Simulation summary

DD-r2SCAN run on monoclinic ZrO2 (P21/c), Ru on Zr's site, net spin 2 μB at charge 0 and 1 μB at charge -1 (remark: the host also self-traps holes; such values missed their lab check) finished: vertical emission energy for radiative hole capture at charge state -1 = 2.28 eV, vertical excitation energy from the VBM to the defect level, initial charge state 0 = 4.03 eV